Simulation summary

NbMoN2 (space group P63/mmc, no. 194), -3% biaxial strain in the (0001) plane; DFT (PBE); a-axis length: 2.802 Å; c lattice constant: 11.74 Å; mass per unit volume: 9.024 g/cm^3; mean nearest-neighbour distance: 2.154 Å; distance from nitrogen to the closest atom in its first coordination shell: 2.123 Å; longest N bond length in the first coordination shell: 2.248 Å
NiHI (space group P63/mmc, no. 194), -0.75% uniaxial strain along [0001]; DFT (PBE); a-axis length: 4.408 Å; c lattice constant: 6.409 Å; mass per unit volume: 5.748 g/cm^3; mean nearest-neighbour distance: 1.916 Å; distance from hydrogen to the closest atom in its first coordination shell: 1.602 Å; longest H bond length in the first coordination shell: 1.602 Å
LiAgTa2O6 (space group R3, no. 146); DFT (PBEsol); a-axis length: 5.344 Å; c lattice constant: 13.85 Å; mass per unit volume: 8.326 g/cm^3; mean nearest-neighbour distance: 1.998 Å
ordered Si0.5Sn0.5 (space group Cm, no. 8); DFT (PBE); a-axis length: 14.14 Å; lattice parameter b: 4.239 Å; c lattice constant: 6.070 Å; mass per unit volume: 4.433 g/cm^3; mean nearest-neighbour distance: 2.509 Å; β (conventional cell): 114.9 °
Sr2NbTiO6 (space group P4/mmm), -0.8% uniaxial strain along [001]; DFT (PBE); a-axis length: 4.012 Å; c lattice constant: 7.952 Å; mass per unit volume: 5.346 g/cm^3; mean nearest-neighbour distance: 2.142 Å; distance from oxygen to the closest atom in its first coordination shell: 1.977 Å; longest O bond length in the first coordination shell: 2.006 Å
ScAl5N6 (space group C2/m, no. 12), -1% uniaxial strain along [010]; DFT (PBEsol); a-axis length: 5.071 Å; lattice parameter b: 8.686 Å; c lattice constant: 5.067 Å; mass per unit volume: 4.170 g/cm^3; mean nearest-neighbour distance: 2.003 Å; distance from scandium to the closest atom in its first coordination shell: 2.130 Å
Si4CSn3 (space group Pm), +0.8% uniaxial strain along [100]; r2SCAN meta-GGA; a-axis length: 5.694 Å; lattice parameter b: 3.862 Å; c lattice constant: 8.016 Å; mass per unit volume: 4.526 g/cm^3; mean nearest-neighbour distance: 2.242 Å; distance from silicon to the closest atom in its first coordination shell: 1.907 Å
Sn3Si2Ge5 (space group R3m), -0.8% uniaxial strain along [0001]; DFT (PBE); a-axis length: 4.225 Å; c lattice constant: 51.52 Å; mass per unit volume: 4.849 g/cm^3; mean nearest-neighbour distance: 2.537 Å; distance from silicon to the closest atom in its first coordination shell: 2.428 Å; longest Si bond length in the first coordination shell: 2.624 Å
SnSi2Ge3 (space group I-4m2, no. 119), -3% biaxial strain in the (001) plane; DFT (PBE); a-axis length: 3.970 Å; c lattice constant: 17.80 Å; mass per unit volume: 4.648 g/cm^3; mean nearest-neighbour distance: 2.447 Å; distance from tin to the closest atom in its first coordination shell: 2.601 Å; longest Sn bond length in the first coordination shell: 2.601 Å
CsSb2Se4 (space group P-1, no. 2); DFT (PBEsol); a-axis length: 6.465 Å; lattice parameter b: 7.088 Å; c lattice constant: 9.669 Å; mass per unit volume: 5.490 g/cm^3; mean nearest-neighbour distance: 2.713 Å; distance from cesium to the closest atom in its first coordination shell: 3.561 Å
PbSiGe6 (space group Amm2), -0.8% uniaxial strain along [010]; DFT (PBE); a-axis length: 4.152 Å; lattice parameter b: 8.265 Å; c lattice constant: 11.87 Å; mass per unit volume: 5.470 g/cm^3; mean nearest-neighbour distance: 2.519 Å; distance from silicon to the closest atom in its first coordination shell: 2.518 Å
InGa2N3 (space group Cm), -1% uniaxial strain along [010]; DFT (PBEsol); a-axis length: 14.42 Å; lattice parameter b: 3.249 Å; c lattice constant: 6.609 Å; mass per unit volume: 6.525 g/cm^3; mean nearest-neighbour distance: 1.975 Å; distance from indium to the closest atom in its first coordination shell: 2.115 Å